r2SCAN run on EuCu [Pm-3m] finished: Bader volume averaged over Eu sites = 21.3 Å3, Bader volume averaged over Cu sites = 25.5 Å3
r2SCAN run on HfNiGa2 [Cmcm] finished: Bader volume averaged over Hf sites = 14.4 Å3, Bader volume averaged over Ni sites = 14.4 Å3, Bader volume averaged over Ga sites = 15.5 Å3
r2SCAN run on K2CuH2F8 [P21/c] finished: Bader volume averaged over K sites = 18.9 Å3, Bader volume averaged over Cu sites = 6.3 Å3, Bader volume averaged over H sites = 1.0 Å3, Bader volume averaged over F sites = 15.7 Å3
r2SCAN run on HfTiNi [Cmcm] finished: Bader volume averaged over Hf sites = 16.9 Å3, Bader volume averaged over Ti sites = 12.8 Å3, Bader volume averaged over Ni sites = 18.0 Å3
r²SCAN+rVV10 run on C12H11ClFeO [P21] finished: Bader volume averaged over Fe sites = 10.2 Å3, Bader volume averaged over H sites = 6.4 Å3, Bader volume averaged over C sites = 10.2 Å3, Bader volume averaged over O sites = 18.4 Å3, Bader volume averaged over Cl sites = 30.3 Å3
r2SCAN run on Ba5Pd6Ge6 [Im-3m] finished: Bader volume averaged over Ba sites = 26.7 Å3, Bader volume averaged over Pd sites = 22.0 Å3, Bader volume averaged over Ge sites = 24.4 Å3
r2SCAN run on La5Pd2Bi [I4/mcm] finished: Bader volume averaged over La sites = 27.4 Å3, Bader volume averaged over Pd sites = 31.4 Å3, Bader volume averaged over Bi sites = 44.1 Å3
r²SCAN+rVV10 run on Y2SnTe [I41/amd] finished: Bader volume averaged over Y sites = 17.3 Å3, Bader volume averaged over Sn sites = 43.0 Å3, Bader volume averaged over Te sites = 41.0 Å3
r2SCAN run on Y8PtSe3S4 [R-3m] finished: Bader volume averaged over Y sites = 15.5 Å3, Bader volume averaged over Pt sites = 34.8 Å3, Bader volume averaged over Se sites = 31.1 Å3, Bader volume averaged over S sites = 28.0 Å3
r²SCAN+rVV10 run on La3RuBi [Pnma] finished: Bader volume averaged over La sites = 26.1 Å3, Bader volume averaged over Ru sites = 31.8 Å3, Bader volume averaged over Bi sites = 44.1 Å3
r2SCAN run on Sc4V2Al3C3 [C2/c] finished: Bader volume averaged over Sc sites = 10.7 Å3, Bader volume averaged over V sites = 10.9 Å3, Bader volume averaged over Al sites = 24.6 Å3, Bader volume averaged over C sites = 14.4 Å3
r2SCAN run on Ni15GaSb4 [P4/mmm] finished: Bader volume averaged over Ni sites = 11.3 Å3, Bader volume averaged over Ga sites = 11.4 Å3, Bader volume averaged over Sb sites = 16.1 Å3
r2SCAN run on Sr8Ca [I4/mmm] finished: Bader volume averaged over Sr sites = 52.5 Å3, Bader volume averaged over Ca sites = 78.9 Å3
r2SCAN run on ZrFe3 [R-3m] finished: Bader volume averaged over Zr sites = 14.5 Å3, Bader volume averaged over Fe sites = 14.2 Å3
r²SCAN+rVV10 run on C7H4BClF3KO [P21/c] finished: Bader volume averaged over K sites = 17.9 Å3, Bader volume averaged over H sites = 6.6 Å3, Bader volume averaged over B sites = 1.4 Å3, Bader volume averaged over C sites = 11.0 Å3, Bader volume averaged over O sites = 18.5 Å3, Bader volume averaged over Cl sites = 31.4 Å3
r2SCAN run on TaRhGa [P63/mmc] finished: Bader volume averaged over Ta sites = 14.2 Å3, Bader volume averaged over Rh sites = 17.9 Å3, Bader volume averaged over Ga sites = 13.1 Å3
r²SCAN+rVV10 run on Th3P4-type La3Se4 finished: Bader volume averaged over La sites = 21.8 Å3, Bader volume averaged over Se sites = 30.1 Å3
r²SCAN+U run on La2ScVO6 [P21/c] finished: Bader volume averaged over La sites = 17.8 Å3, Bader volume averaged over Sc sites = 8.0 Å3, Bader volume averaged over V sites = 7.8 Å3, Bader volume averaged over O sites = 12.7 Å3
r2SCAN run on Hf2NiP2 [P63/mmc] finished: Bader volume averaged over Hf sites = 13.1 Å3, Bader volume averaged over Ni sites = 12.2 Å3, Bader volume averaged over P sites = 19.7 Å3
r2SCAN run on ordered Ta0.5Nb0.5PdB [Amm2] finished: Bader volume averaged over Ta sites = 12.2 Å3, Bader volume averaged over Nb sites = 12.1 Å3, Bader volume averaged over Pd sites = 16.4 Å3, Bader volume averaged over B sites = 8.8 Å3
r2SCAN run on MnIr2Al8 [Immm] finished: Bader volume averaged over Mn sites = 18.0 Å3, Bader volume averaged over Ir sites = 37.7 Å3, Bader volume averaged over Al sites = 8.7 Å3
r²SCAN+rVV10 run on CsRbMoSeS2 [C2/m] finished: Bader volume averaged over Cs sites = 39.0 Å3, Bader volume averaged over Rb sites = 28.9 Å3, Bader volume averaged over Mo sites = 16.8 Å3, Bader volume averaged over Se sites = 43.6 Å3, Bader volume averaged over S sites = 34.9 Å3
r2SCAN run on Ca2TiPt3Si4 [P-4m2] finished: Bader volume averaged over Ca sites = 13.0 Å3, Bader volume averaged over Ti sites = 11.1 Å3, Bader volume averaged over Pt sites = 26.4 Å3, Bader volume averaged over Si sites = 15.3 Å3
r2SCAN run on La3Cu2S6 [I4/mmm] finished: Bader volume averaged over La sites = 21.2 Å3, Bader volume averaged over Cu sites = 11.9 Å3, Bader volume averaged over S sites = 25.2 Å3
r2SCAN run on CaCuAuGa2 [I-4m2] finished: Bader volume averaged over Ca sites = 14.3 Å3, Bader volume averaged over Cu sites = 17.0 Å3, Bader volume averaged over Au sites = 25.6 Å3, Bader volume averaged over Ga sites = 19.0 Å3
r2SCAN run on Ca2ZnSn3 [P63/mmc] finished: Bader volume averaged over Ca sites = 15.7 Å3, Bader volume averaged over Zn sites = 21.3 Å3, Bader volume averaged over Sn sites = 37.6 Å3
r²SCAN+rVV10 run on Mg3Ge2O5(OH)4 [P31m] finished: Bader volume averaged over Mg sites = 4.6 Å3, Bader volume averaged over Ge sites = 7.8 Å3, Bader volume averaged over O sites = 16.2 Å3, Bader volume averaged over H sites = 2.5 Å3
r2SCAN run on cementite-type nickel carbide finished: Bader volume averaged over Ni sites = 9.6 Å3, Bader volume averaged over C sites = 7.6 Å3
r2SCAN run on Ac2Au3Al4Sn [P-4m2] finished: Bader volume averaged over Ac sites = 25.5 Å3, Bader volume averaged over Au sites = 33.6 Å3, Bader volume averaged over Al sites = 10.8 Å3, Bader volume averaged over Sn sites = 29.4 Å3
r²SCAN+rVV10 run on Rb2CePaTe4 [P2/m] finished: Bader volume averaged over Rb sites = 29.8 Å3, Bader volume averaged over Ce sites = 23.4 Å3, Bader volume averaged over Pa sites = 25.1 Å3, Bader volume averaged over Te sites = 50.7 Å3
r2SCAN run on ordered Mg0.5Zn0.5S [Pna21] finished: Bader volume averaged over Mg sites = 6.3 Å3, Bader volume averaged over Zn sites = 13.3 Å3, Bader volume averaged over S sites = 32.4 Å3
r²SCAN+U run on BaSrCu3CmO7 [Pmm2] finished: Bader volume averaged over Ba sites = 22.0 Å3, Bader volume averaged over Sr sites = 16.9 Å3, Bader volume averaged over Cu sites = 10.4 Å3, mean Bader volume per curium atom = 15.4 Å3, Bader volume averaged over O sites = 12.3 Å3